compound  case  method  remark  relative potential energy (reference: substrate at rest, projectile far from the surface) [eV]
hydrogen-terminated silicon (100) in the 2×1 reconstruction (one H at each end of every dimer)  one impact of a neutral 50 eV Ar atom, incident along the surface normal, impact point 0.1 Å from the centre of the widest gap among the topmost atoms, path 1.91 Å from Si at 1.2 Å below the top and 0.15 Å from Si at 2.5 Å below the top, substrate at 0 K, snapshot at maximum force on the projectile  RPBE on r²SCAN geometries  not checked against measurements; one trajectory, not a mean  24.89
fluorinated monoclinic HfO2(-111), with 18.3 F per nm²  one impact of a neutral 25 eV Ar atom, incident along the normal, on a line that passes 1.88 Å from F 1.8 Å above the top and 1.18 Å from F 1.2 Å above the top, slab at 0 K, at the moment of the greatest force on the projectile  DFT-r2SCAN  not checked against measurements; one trajectory, not a mean  7.61
bare W(110)  one impact of a neutral 50 eV Ar atom, incident at 55° from the normal, on a line that passes 1.26 Å from W at the top and 1.01 Å from W at the top, slab at 0 K, at the moment of the greatest force on the projectile  PBEsol on r²SCAN geometries  not checked against measurements; one trajectory, not a mean  16.45
restructured amorphous Si3N4 with fluorine and NH  one impact of a neutral 25 eV H atom, normal incidence aimed 1.77 Å from H and 1.30 Å from N, the first 0.7 Å above the top and the second at the top, slab at 0 K, at F_max on the projectile  r²SCAN+rVV10 on r²SCAN geometries  not checked against measurements; one trajectory, not a mean; a learned potential made the glass  15.56
free monolayer of h-BN  one impact of a neutral 5 eV H atom, incident along the normal, aimed at a point 0.1 Å from the highest B atom, on a line that passes 0.10 Å from B at the top and 1.38 Å from N at the top, slab at 0 K, at the moment of the greatest force on the projectile  RPBE on r²SCAN geometries  not checked against measurements; one trajectory, not a mean  4.84